DFT results

Task: estimate the r²SCAN result for a Ga dangling bond with two As and one O back-bond near the Al2O3/Ga-terminated GaAs(001) interface (0.8 Å into the GaAs from interface 1, the upper cation-terminated (001) face of GaAs against Al2O3, total charge 0, reaction: among the atoms of Ga• + HF, a step that breaks As-Ga, Al-O and F-H and forms Al-F) (remark: one path at one site in one model; a more direct path may be much lower; not checked against measurements).
Answer: ΔE_TS vs. DB⁰ + HF(g) -0.14 eV